Computed values

We ran Meep, on r2SCAN with the gap of HSE06 on BaMn2O3 [Immm] and found that its wire-grid extinction ratio at 365 nm is 0.5 dB and its wire-grid transmittance at 365 nm is 95 %. When the scandium nickel telluride Sc$_{6}$NiTe$_{2}$ [P$\bar{6}$2m, #189] is calculated with Meep, on r2SCAN, the wire-grid extinction ratio at 365 nm is 24.7 dB and the wire-grid transmittance at 365 nm is 65 %. We ran Meep, on r2SCAN on the calcium platinum silicide Ca$_{2}$Pt$_{6}$Si [C2/m, #12] and found that its wire-grid extinction ratio at 365 nm is 25.9 dB and its wire-grid transmittance at 365 nm is 66 %. When intermetallic ThPt$_{2}$ [I4/mmm, #139] is calculated with Meep, on r2SCAN, the wire-grid extinction ratio at 365 nm is 37.7 dB and the wire-grid transmittance at 365 nm is 66 %. When intermetallic HfZr$_{2}$Ir$_{3}$ [Immm, #71] (gap: HSE06, wavelength: 365, period: 100, width: 30, height: 150) is calculated with an index that was given by hand (remark: with an index that was given by hand), the wire-grid extinction ratio at 365 nm is 32.9 dB, the wire-grid transmittance at 365 nm is 66 %, the film's refractive index n at 365 nm is 2.68 and the film's extinction coefficient k at 365 nm is 2.87. When Nb3VS6 [P6322] is calculated with Meep, on r2SCAN, the wire-grid extinction ratio at 365 nm is 25.4 dB and the wire-grid transmittance at 365 nm is 67 %. We ran Meep, on r2SCAN on intermetallic Pt$_{2}$ZrIn [Fm$\bar{3}$m, #225] and found that its wire-grid extinction ratio at 365 nm is 37.1 dB and its wire-grid transmittance at 365 nm is 63 %. We ran Meep, on r2SCAN on Sc5AsTe5 [C2/m] and found that its wire-grid extinction ratio at 365 nm is 23.7 dB and its wire-grid transmittance at 365 nm is 67 %. We ran Meep, on r2SCAN+rVV10 on rock-salt ZrSe and found that its wire-grid extinction ratio at 365 nm is 5.0 dB and its wire-grid transmittance at 365 nm is 44 %. We ran Meep, on r2SCAN+rVV10 with the gap of G₀W₀@r2SCAN on zinc-blende InSb (gap: G0W0, wavelength: 365, period: 100, width: 30, height: 150) and found that its wire-grid extinction ratio at 365 nm is 38.2 dB and its wire-grid transmittance at 365 nm is 60 %. When intermetallic ScZrRu$_{2}$ [Fm$\bar{3}$m, #225] is calculated with Meep, on r2SCAN, the wire-grid extinction ratio at 365 nm is 53.7 dB and the wire-grid transmittance at 365 nm is 59 %. We ran Meep, on r2SCAN on PrSbTe [P4/nmm, #129] and found that its wire-grid extinction ratio at 365 nm is 29.7 dB and its wire-grid transmittance at 365 nm is 65 %. When CuIr2Te4 [Fd-3m] is calculated with Meep, on r2SCAN, the wire-grid extinction ratio at 365 nm is 23.4 dB and the wire-grid transmittance at 365 nm is 65 %. When NaCl-type BaPo is calculated with Meep, on r2SCAN with the gap of HSE06, the wire-grid extinction ratio at 365 nm is 13.4 dB and the wire-grid transmittance at 365 nm is 76 %. We ran Meep, on r2SCAN+D4 on intermetallic TbHg$_{2}$ [P6/mmm, #191] and found that its wire-grid extinction ratio at 365 nm is 30.5 dB and its wire-grid transmittance at 365 nm is 66 %. When Cu$_{2}$CdGeTe$_{3}$S [Cm, #8] is calculated with Meep, on r2SCAN+rVV10 with the gap of HSE06, the wire-grid extinction ratio at 365 nm is 19.3 dB and the wire-grid transmittance at 365 nm is 71 %.